DFT results

When the aqueous cleavage of the Si-O bond of Si(OH)F2-OSiH3 (a cluster model of SiO2) by HF2⁻ (6 further explicit waters, etchant at 1 mol/L, associative path) is calculated with PBE0-D3(BJ)/SMD//B3LYP-D4 (remark: this method missed its lab check; the change with temperature is unreliable), the log10 of the Eyring rate per bond in s⁻¹ (80 °C, 1 mol/L of etchant) is 5.8.
When an inhibitor layer of ethanethiol (bound by EtSH → C2H5S* + ½ H2) on bare (111) face of copper (1.48 nm² supercell) is calculated with rev-vdW-DF2//r2SCAN+rVV10 (remark: r2SCAN+rVV10 missed its lab check on layers' densities and losses), the reaction energy per added molecule (from 0 to 0.7 per nm²) is -1.10 eV, the reaction energy per added molecule (from 0.7 to 1.3 per nm²) is -1.10 eV, the reaction energy per added molecule (from 1.3 to 2 per nm²) is -1.19 eV, the reaction energy per added molecule (from 2 to 2.7 per nm²) is -1.07 eV, the reaction energy per added molecule (from 2.7 to 3.4 per nm²) is -1.22 eV and the reaction energy per added molecule (from 3.4 to 4 per nm²) is -1.13 eV.
When a Ga atom (neighbours O at 1.84, 1.88, 2.01 and 2.02 Å; H at 1.67 Å; nearest metal Zn at 3.11 Å; 1.67 Å from the defect) at an O vacancy holding one H (charge -1; as H on metal; the missing O was bonded to 1 In, 1 Ga and 2 Zn; nearest metals Ga at 1.7 Å, Zn at 2.0 Å, Zn at 2.4 Å, In at 3.1 Å and Ga at 3.2 Å) in InGaZnO₄ in the amorphous phase is calculated with r²SCAN (remark: such values missed their lab check; a learned potential made the glass; it may ionize in a larger cell; metals trap two of the electrons, and in HSE06 such forms are almost never as stable as charge +1), the quadrupole coupling C_Q of ⁷¹Ga is 22.5 MHz and the field-gradient asymmetry η is 0.43.
We ran r2SCAN+rVV10 on rev-vdW-DF2 geometries on an ordered monolayer of the carboxylic acid C9H18O2 (R-COOH → RCOO* + ½ H2, R = octyl) on Mo(110) (clean surface) (2-molecule cell, 4.09 molecules/nm²) (remark: not checked against measurements; a carboxylate has bent over, and binds through its carbon too) and found that its reaction energy per molecule (from the uncoated surface and the gas, negative if favourable) is -3.06 eV.
We ran r²SCAN on interstitial Cu in amorphous Y₂O₃ (energetically preferred site of each cell, arithmetic mean over cells) (remark: not checked against measurements; a learned potential made the glass) and found that its transition level above valence band (+2/+1) is 1.29 eV.
When gaseous Y(nacnac)3 (nacnac: N,N'-dimethyl-2,4-pentanediiminato) is calculated with PBE0-D3(BJ), the dipole moment is 0.24 D, the HOMO energy is -4.97 eV, the calculated HOMO-LUMO gap is 4.36 eV, the zero-point energy is 1521.7 kJ/mol, the standard entropy at 298 K is 879 J/(mol K) and the harmonic wavenumber of the strongest infrared band is 1619 cm-1.
When the 90-degree Shockley partial in InAs (#216) (Burgers vector 1/6⟨112⟩, line along ⟨110⟩, glide plane (111), core structure: glide set, with the double-period reconstruction, dipole array with cores 21 Å apart) is calculated with HSE06 on r2SCAN geometries (remark: not checked against measurements), the line energy (core, elastic and stacking fault parts, mean of the As and In cores) is 0.446 eV/Å.
When O hopping between interstitial positions in Co (#194) (ferromagnetic, in the fastest direction, nearly isotropic, under 1 bar of O2, as if the solution stayed dilute and no compound formed) is calculated with RPBE + harmonic transition-state theory (remark: this method missed its lab check on diffusivities), the log10 of the permeability in atoms/(m s) (100 °C) is 2.4, the log10 of the permeability in atoms/(m s) (400 °C) is 9.4 and the log10 of the permeability in atoms/(m s) (800 °C) is 12.6.
When wurtzite AlN with Mg and Zr substituting for 12.5% and 12.5% of all cations, respectively, and successively filling neighboring (0001) planes (Al₃₆Mg₆Zr₆N₄₈ supercell, zero stress, monodomain) is calculated with HSE06 (remark: the same calculation in r2SCAN+rVV10 missed its lab check), the piezoelectric constant d33 is 6.2 pm/V, the piezoelectric constant d31 is -2.6 pm/V, the piezoelectric constant d15 is -6.1 pm/V and the piezoelectric constant d33,f of a clamped film (along c) is 4.28 pm/V.
We ran r2SCAN+rVV10 on a 4-atom In cluster on bare MgO(100) (lowest form found, unreacted with the surface) (remark: this method missed its lab check) and found that its binding energy per atom against isolated adatoms (positive if bound) is 1.08 eV, its energy to detach one atom as an isolated adatom is 2.01 eV, its binding energy per atom against free atoms (positive if bound) is 1.97 eV and its energy to split into adsorbed clusters of 2 and 2 atoms is 1.81 eV.
When the ligand transfer F* + Si(CH3)3(NMe2) → NMe2* + SiF(CH3)3, which hands NMe2 to a top In atom (originally bonded to 3 O and 3 F) on fluorinated bixbyite In₂O₃(111), F areal density 3.4 × 10¹⁴ cm⁻² (1.78 nm² surface cell) is calculated with ωB97M-V//r2SCAN+rVV10 (remark: not checked against measurements), the reaction energy (from the separated reactants to the separated products, in the surface's lowest form found) is -0.30 eV.
When the reaction CHO2* → H* + CO2 at a full inhibitor layer of HCOOH (bound by HCOOH → CHO2* + ½ H2; 7.4 per nm²) on bare (110) face of tungsten (1.48 nm² supercell) is calculated with transition-state theory on optB88-vdW//r2SCAN+rVV10 (remark: r2SCAN+rVV10 missed its lab check on layers' densities and losses; a higher saddle may lie on the way; the loss may only thin the layer), the log10 of the net rate per site in s⁻¹, ignoring competing reactions (150 °C) is -4.0, the log10 of the net rate per site in s⁻¹, ignoring competing reactions (250 °C) is -0.6, the log10 of the net rate per site in s⁻¹, ignoring competing reactions (350 °C) is 1.8 and the log10 of the net rate per site in s⁻¹, ignoring competing reactions (450 °C) is 3.4.